Calculated properties

Q: What does DD-r²SCANH give for K₂S in P4₂/mnm?
A: The calculated bandgap is 3.65 eV.

Task: estimate the HSE result for Rh₂SSc₂Te in P-4m2.
Answer: calculated bandgap 0.42 eV